Formula; Space group; Case; Theory; Result
monoclinic CsC9; C2/m, #12; -; r²SCAN; "density 2.79 g/cm^3; decomposition energy (negative if stable) -1 meV per atom; atomization energy per atom 6.99 eV atom⁻¹; density of states at the Fermi energy 0.19 per eV per atom"
Sc2ZrN3; Immm; (010) surface; r²SCAN; E_vac − EF 2.07 eV